Within r2SCAN with HSE06 band edges, $\mathrm{K_{i}}$ in diamond cubic elemental silicon is found to have a trap level E$_t$ − E$_v$ (1+/0) of 1.12 eV and a trap depth E$_c$ − E$_t$ (1+/0) of 0.03 eV. Measurements on Si (Fd-3m) find a defect level below the conduction band of 0.073 eV (for K, donor, interstitial, ion-implanted, annealed 620 C) and a defect level below the conduction band of 0.1 eV (for K, donor, interstitial, implanted, annealed 670 C).

Within r2SCAN meta-GGA, a (101) slab of Mn$_3$Tm$_2$Si$_5$ in P4/mnc (terminated by Tm$_2$Si$_2$ over 2 Si) is found to have a half the trace of the surface stress tensor (tensile positive) of 0.8 N/m.